Task: estimate the PET-OMat-S (machine-learned potential) result for monoclinic MgAu8Ga2 [No. 12] (remark: without LO-TO splitting).
Answer: highest zone-center phonon frequency 235 cm⁻¹

Task: estimate the PBEsol result for Hf3Ti3GeSi2 [P-62m] (remark: without LO-TO splitting).
Answer: highest zone-center phonon frequency 363 cm⁻¹

Q: What does PBEsol give for trigonal MgPd3Cu2 [No. 164] (remark: without LO-TO splitting)?
A: The highest zone-center phonon frequency is 311 cm⁻¹.

Q: What does PBEsol give for tetragonal ordered Ga0.5Al0.5Sb [No. 122] (remark: without LO-TO splitting)?
A: The highest zone-center phonon frequency is 313 cm⁻¹.

Q: What does PBEsol give for orthorhombic Ca2Ir2Ga [No. 71] (remark: without LO-TO splitting)?
A: The highest zone-center phonon frequency is 235 cm⁻¹.

Task: estimate the PET-OMat-S (machine-learned potential) result for hexagonal PbCdSe2 [No. 186] (remark: without LO-TO splitting).
Answer: highest zone-center phonon frequency 202 cm⁻¹

Task: estimate the MACE-MPA-0 (machine-learned potential) result for rhombohedral Ru2Ni3Cu2 [No. 160] (remark: without LO-TO splitting).
Answer: highest zone-center phonon frequency 257 cm⁻¹

Task: estimate the SevenNet-0 (machine-learned potential) result for tetragonal ScNbSi [No. 139] (remark: without LO-TO splitting).
Answer: highest zone-center phonon frequency 300 cm⁻¹

Task: estimate the LDA result for hexagonal SrAuAg [No. 187] (remark: without LO-TO splitting).
Answer: highest zone-center phonon frequency 154 cm⁻¹

Q: What does PBEsol give for hexagonal Al3AsSb2 [No. 186] (remark: without LO-TO splitting)?
A: The highest zone-center phonon frequency is 360 cm⁻¹.

Q: What does PBEsol give for tetragonal ordered Zr0.2Ti0.8Fe [No. 123] (remark: without LO-TO splitting)?
A: The highest zone-center phonon frequency is 385 cm⁻¹.

Task: estimate the PBEsol result for tetragonal MgAgCu2 [No. 119] (remark: without LO-TO splitting).
Answer: highest zone-center phonon frequency 287 cm⁻¹

Q: What does PBEsol give for HfTaSi [P4/nmm] (remark: without LO-TO splitting)?
A: The highest zone-center phonon frequency is 369 cm⁻¹.

Task: estimate the PBEsol result for Rb2PdH4 [I4/mmm] (remark: without LO-TO splitting).
Answer: highest zone-center phonon frequency 1865 cm⁻¹

Task: estimate the PBEsol result for monoclinic Hf3BSe3 [No. 11] (remark: without LO-TO splitting).
Answer: highest zone-center phonon frequency 591 cm⁻¹

Task: estimate the PBEsol result for tetragonal BaAuAl2Ge [No. 107] (remark: without LO-TO splitting).
Answer: highest zone-center phonon frequency 281 cm⁻¹

Task: estimate the PBEsol result for hexagonal VNi6Ge6 [No. 191] (remark: without LO-TO splitting).
Answer: highest zone-center phonon frequency 372 cm⁻¹

Task: estimate the PBEsol result for Ru4NiSi5 [C2/m] (remark: without LO-TO splitting).
Answer: highest zone-center phonon frequency 355 cm⁻¹

Q: What does Stillinger-Weber (force field) give for monoclinic ordered Hg0.5Zn0.5S0.5Se0.5 [No. 6] (remark: without LO-TO splitting)?
A: The highest zone-center phonon frequency is 421 cm⁻¹.

Task: estimate the MACE-MPA-0 (machine-learned potential) result for Ti2Pt2Pd [P4/mbm] (remark: without LO-TO splitting).
Answer: highest zone-center phonon frequency 298 cm⁻¹

Q: What does MACE-MPA-0 (machine-learned potential) give for trigonal Ta2MoCo9 [No. 164] (remark: without LO-TO splitting)?
A: The highest zone-center phonon frequency is 254 cm⁻¹.

Q: What does PET-MAD-S 1.6 (machine-learned potential) give for Mo3InS3 [P63/m] (remark: without LO-TO splitting)?
A: The highest zone-center phonon frequency is 343 cm⁻¹.

Task: estimate the PBEsol result for monoclinic Na2TiNi2S4 [No. 12] (remark: without LO-TO splitting).
Answer: highest zone-center phonon frequency 353 cm⁻¹

Task: estimate the MACE-MPA-0 (machine-learned potential) result for orthorhombic HfCrAl4 [No. 51] (remark: without LO-TO splitting).
Answer: highest zone-center phonon frequency 424 cm⁻¹